First-principles data

Calculations on the Y_Hf–Zr_Hf complex in o-hafnium oxide (space group Pca2_1) (charge 0, spin 1/2, about C1 symmetry, nucleus: Zr with 7 O at 2.04 to 2.25 Å, part of the defect, 4.38 Å from the atom with the most spin) with r²SCAN on HSE06 geometries (remark: the electron may be partly the host's own; the isotropic part lacks core polarization; in a test radical the isotropic part was over 25% off the all-electron value) yield an anisotropic component (A∥ − A_iso)/2 of the ⁹¹Zr hyperfine tensor of -0.18 MHz.

With harmonic transition-state theory on RPBE//rev-vdW-DF2, we obtain for the reaction Rh(Cp)* → Rh* + (Cp)* on Rh(100) a log10 k_f(200 °C) in s⁻¹ of -1.1, a log10 k_f(300 °C) in s⁻¹ of 1.1, a log10 k_f(400 °C) in s⁻¹ of 2.7 and a log10 k_b (s⁻¹ per site, unit coverages) at 300 °C of 2.5.